HSE06 ΔSCF on r2SCAN+rVV10 geometries gives a C atom (bonded to 3 H and Si, and to Hf of the surface) of intact adsorbed SiMe3(NHSiMe3) on bare monoclinic HfO2(001) (coverage 0.95 per nm²) (remark: its lab check passed, but had no case like this; the surface is metastable, as it has a lower form; at best metastable, as a reacted form is lower; a bond of the surface opens) a core-level C 1s binding energy (from the vacuum level of the adsorbate-free surface, calibrated to one measured line) of 290.60 eV.
HISS predicts that the Zr_Si-V_O associate in alpha-quartz silicon(IV) oxide (M_tot = 0 μ_B at q = 0, M_tot = 1 μ_B at q = -1) (remark: from an extrapolated curve; such barriers missed their lab check, and real ones can be far lower) has a classical capture barrier from the configuration-coordinate curves (electron capture at charge 0) of 0.04 eV.